TaSn2 intermetallic (space group Fddd, orthorhombic) by HSE06 hybrid DFT -> calculated bandgap 0.00 eV
Ca2MoWO8 (calcium molybdenum tungsten oxide) (space group P2/c, monoclinic) by HSE06 hybrid DFT -> calculated bandgap 4.97 eV
NiGeO3 (space group R-3), (0001) surface, 13.6 Å film by HSE06 hybrid DFT -> calculated bandgap 4.31 eV
Pb3SeTe2 (space group Pmmn, orthorhombic), (100) facet, 6.7 Å thick film by HSE03 -> calculated bandgap 0.00 eV
TiPt2Zn2 (space group C2/m), (001) surface, 13.3 Å film by HSE06 hybrid DFT -> calculated bandgap 0.00 eV
K2Hg2AsSb (space group P3m1, trigonal), (11-20) facet, 4.7 Å thick film by r2SCAN meta-GGA -> calculated bandgap 1.22 eV
Ga2NP (space group Cm, monoclinic), (010) facet, 7.0 Å thick film by DFT-LDA -> calculated bandgap 0.75 eV
CsLi2BiBr6 (cesium lithium bismuth bromide) (space group R-3, rhombohedral), (11-20) facet, 10.4 Å thick film by r2SCAN meta-GGA -> calculated bandgap 3.12 eV
Ag2CrO2, (10-10) film, about 10 Å thick by HSE06 hybrid DFT -> calculated bandgap 0.00 eV
cadmium dibromide (CdBr2) (space group R-3m, rhombohedral), 2D form, 3 monolayers by HSE06+D3 -> calculated bandgap 4.23 eV
AlInGa6Te6Se2 (space group Cm) by HSE06+D3(BJ) -> calculated bandgap 1.01 eV
Cr2SbTe6 (space group P-31m), (11-20) surface, 10.5 Å film by r2SCAN meta-GGA (remark: not the ground state) -> calculated bandgap 0.00 eV
AcZnPO (space group P4/nmm), (100) surface, 18.3 Å film by HSE06 hybrid DFT -> calculated bandgap 1.64 eV
KLiTe (potassium lithium telluride) (space group P4/nmm, tetragonal) by r2SCAN meta-GGA -> calculated bandgap 3.09 eV
AgSn4 intermetallic (space group P4/nbm, tetragonal), (101) facet, 6.6 Å thick film by HSE06 hybrid DFT -> calculated bandgap 0.00 eV
VCu2 intermetallic, (101)-oriented film, around 10 Å thick, {331} surface in the parent cubic setting by HSE06 hybrid DFT -> calculated bandgap 0.00 eV
CaZrNb2O8 (calcium zirconium niobium oxide) (space group I-4m2, tetragonal) by mBJ -> calculated bandgap 4.04 eV
MnCu2Zn6 intermetallic (space group C2/m, monoclinic), (010) facet, 7.6 Å thick film by DFT (PBEsol) (remark: not the ground state) -> calculated bandgap 0.00 eV
Zr2Rh2Au intermetallic (space group P4/mbm, tetragonal), (100) facet, 11.0 Å thick film by HSE06 hybrid DFT -> calculated bandgap 0.00 eV
Ba2CaAu (space group R3m), (11-20) surface, 8.9 Å film by HISS -> calculated bandgap 0.00 eV
La2HfZrPt2 intermetallic (space group Ibam, orthorhombic), (001) facet, 4.7 Å thick film by DFT (PBEsol) -> calculated bandgap 0.00 eV
Hg2TeS (space group P1, triclinic) by HSE06 hybrid DFT -> calculated bandgap 1.24 eV
Cs2RhF4Cl2 (space group I4/mmm, tetragonal), (100) facet, 6.9 Å thick film by WC (remark: doubtful: the gap is so narrow that the bands may be crossed or inverted) -> calculated bandgap 0.11 eV
ZrSnTe4 (zirconium tin telluride) (space group Imma, orthorhombic), (110) facet, 11.2 Å thick film by HSEsol -> calculated bandgap 0.46 eV